Calculated properties

| Crystal | Case | Functional | Remark | Result |
|---|---|---|---|---|
| Au segregant at the Σ3 (111)[1-10] STGB in bcc Mo | 1 solute atom per 0.69 nm² | DFT-r2SCAN | not checked against measurements | E_seg^FS (substitutional site in bulk Mo → most stable site on either fracture surface, negative = bound) -2.16 eV |
| dicobalt hexacarbonyl tert-butylacetylene adsorbed on bare rutile SnO2(110) | adsorbed without dissociation, 0.78/nm² | ωB97M-V//r2SCAN+rVV10 | not checked against measurements; depends on the slab's thickness | ΔE_ads (negative means binding) -1.69 eV |
| one Si atom on free-standing graphene with a trivacancy | - | RPBE-D3(0) on r2SCAN+rVV10 geometries | r2SCAN+rVV10 missed the one such barrier measured; bonds of the sheet break open; the top is no saddle, but the path's highest minimum; partly strain, at r2SCAN+rVV10's lattice constant | transition-state energy for permeation relative to the free atom -6.93 eV; ΔE_TS (permeation, pristine-sheet adatom reference) -6.50 eV |
| adsorbed HBr reacting with adsorbed O to give adsorbed OH plus adsorbed Br on the tetragonal MoSi2(110) surface terminated by both Mo and Si | - | optB88-vdW//rev-vdW-DF2 | the same calculation in rev-vdW-DF2 missed its lab check | reaction barrier referenced to the separately adsorbed reactants 0.22 eV |